With DFT-PBEsol, we obtain for D022 NbPd3 in I4/mmm a density of states N(E) averaged over approximately EF ± 0.2 eV of 0.476 states/eV per atom and a ⟨vF⟩ of 4.516 10⁵ m/s.
Calculations on monoclinic ordered NiGe0.25Si0.75 in #6 with LDA (VWN) yield a density of states N(E) averaged over approximately EF ± 0.2 eV of 0.300 states/eV per atom.
Calculations on C15 YAl2 (using the CaAl2 cell parameters) with DFT-r2SCAN yield a density of states N(E) averaged over approximately EF ± 0.2 eV of 0.532 states/eV per atom.
With DFT-PBE, we obtain for monoclinic Co1 Ir1 Ni2 Si4 in #6 (-3% (001) biaxial strain) a density of states N(E) averaged over approximately EF ± 0.2 eV of 0.358 states/eV per atom, an energy difference ΔE with respect to the unstrained lattice of 23.70 meV per atom and a mean in-plane stress (negative in compression) of -10.17 GPa.
With DFT-PBE, we obtain for orthorhombic Cr1 Hf1 N3 Nb1 in #44 (under 16 GPa pressure) a density of states N(E) averaged over approximately EF ± 0.2 eV of 0.414 states/eV per atom, a spin polarization near the Fermi level of 2.64 % and a largest local spin magnetic moment μ_spin of 2.166 μB.
Calculations on orthorhombic Ag1 Al1 Cu1 Pt1 in #47 ([010] axis strained by +1.6%, remaining dimensions unchanged) with DFT-PBEsol yield a density of states N(E) averaged over approximately EF ± 0.2 eV of 0.381 states/eV per atom, a ⟨vF⟩ of 6.951 10⁵ m/s, an energy difference ΔE with respect to the unstrained lattice of 2.381 meV per atom and an axial stress under uniaxial loading (tensile positive) of 3.394 GPa.
Calculations on Ni3Ag3Sn2 in P-4m2 (-1% biaxial strain in the (110) plane) with DFT (LDA) yield a density of states N(E) averaged over approximately EF ± 0.2 eV of 0.484 states/eV per atom, an energy difference ΔE with respect to the unstrained lattice of 0.860 meV per atom and a mean in-plane stress (negative in compression) of -0.755 GPa.
With DFT-PBE, we obtain for rhombohedral Ag1 Al1 in #166 (initial space group R-3m) a density of states N(E) averaged over approximately EF ± 0.2 eV of 0.293 states/eV per atom and a ΔE relative to Cmmm of -52.98 meV per atom.
Calculations on AgYNF in P3m1 with TPSS yield a density of states N(E) averaged over approximately EF ± 0.2 eV of 0.295 states/eV per atom and a ⟨vF⟩ of 2.512 10⁵ m/s.
With WC, we obtain for hexagonal C1 Ti1 in #194 a density of states N(E) averaged over approximately EF ± 0.2 eV of 0.117 states/eV per atom.
Calculations on orthorhombic Ag2 Au1 Sn1 in #25 (-1.6% (010) biaxial strain) with DFT-PBEsol yield a density of states N(E) averaged over approximately EF ± 0.2 eV of 0.287 states/eV per atom, an energy difference ΔE with respect to the unstrained lattice of 4.235 meV per atom and a mean in-plane stress (negative in compression) of -2.304 GPa.
With DFT-PBEsol, we obtain for tetragonal Co4 Hf5 Ni1 in #123 a density of states N(E) averaged over approximately EF ± 0.2 eV of 0.977 states/eV per atom and a largest local spin magnetic moment μ_spin of 0.002 μB.
With WC, we obtain for rhombohedral Cu3 Pd3 Sn2 in #166 a density of states N(E) averaged over approximately EF ± 0.2 eV of 0.357 states/eV per atom.
Calculations on monoclinic Mo2 Nb1 Ti1 in #12 with DFT-r2SCAN yield a density of states N(E) averaged over approximately EF ± 0.2 eV of 1.056 states/eV per atom and a ⟨vF⟩ of 4.706 10⁵ m/s.
With DFT-PBE, we obtain for tetragonal Bi1 Ca2 Nb1 O6 in #123 (remark: doubtful) a density of states N(E) averaged over approximately EF ± 0.2 eV of 0.143 states/eV per atom.
Calculations on TiNiSi4 in Amm2 with DFT-r2SCAN (remark: doubtful: the average over energy may be far from the value at the Fermi level itself, and can even change the other way) yield a density of states N(E) averaged over approximately EF ± 0.2 eV of 0.509 states/eV per atom.
Calculations on ReRu in Pm-3m with DFT (LDA) yield a density of states N(E) averaged over approximately EF ± 0.2 eV of 1.860 states/eV per atom, a ⟨vF⟩ of 3.699 10⁵ m/s and a largest local spin magnetic moment μ_spin of 0.000 μB.
Calculations on monoclinic Ge2 Pd1 Pt3 Si2 in #6 with r2SCAN+rVV10 yield a density of states N(E) averaged over approximately EF ± 0.2 eV of 0.247 states/eV per atom.
Calculations on rhombohedral Ni1 Ru1 Si4 in #166 (using the RuIrSi4 cell parameters) with DFT-PBEsol yield a density of states N(E) averaged over approximately EF ± 0.2 eV of 0.452 states/eV per atom.
Calculations on rhombohedral C2 N3 Zr5 in #166 (-0.75% (0001) biaxial strain) with DFT-PBEsol yield a density of states N(E) averaged over approximately EF ± 0.2 eV of 0.255 states/eV per atom.
Calculations on rhombohedral Ni1 Pt1 Te2 in #160 (+2.25% (0001) biaxial strain) with PBE+D3(BJ) yield a density of states N(E) averaged over approximately EF ± 0.2 eV of 0.539 states/eV per atom, a ⟨vF⟩ of 6.754 10⁵ m/s, an energy difference ΔE with respect to the unstrained lattice of 10.30 meV per atom and a mean in-plane stress (negative in compression) of 3.593 GPa.
With rev-vdW-DF2, we obtain for trigonal S3 Se3 Ti2 Zr1 in #156 ([1-100] axis strained by +4.5%, remaining dimensions unchanged) (remark: doubtful) a density of states N(E) averaged over approximately EF ± 0.2 eV of 0.194 states/eV per atom.
With DFT (LDA), we obtain for L11 NiCu in R-3m (-3.6% biaxial strain in the (0001) plane, other dimensions held) a density of states N(E) averaged over approximately EF ± 0.2 eV of 0.738 states/eV per atom and a ⟨vF⟩ of 3.994 10⁵ m/s.
Calculations on orthorhombic Ga4 Mo1 in #71 with RPBE (remark: doubtful) yield a density of states N(E) averaged over approximately EF ± 0.2 eV of 0.222 states/eV per atom.